Simulation summary

Formula  Case  Method  Remark  C_Q (e²qQ/h) of ¹⁷O [MHz]
amorphous InGaZnO4 generated with a cooling rate of 3 K/ps  O atom (bonded to 2 In and 1 Ga; 3.87 Å from the defect) at an O vacancy holding two H (charge 0; as two H on metals; the missing O was bonded to 2 In and 1 Zn; nearest metals In at 2.0 Å, In at 2.1 Å, Zn at 2.2 Å, Ga at 2.9 Å and Zn at 3.3 Å)  LAK on r²SCAN geometries  such values missed their lab check; a learned potential made the glass  5.86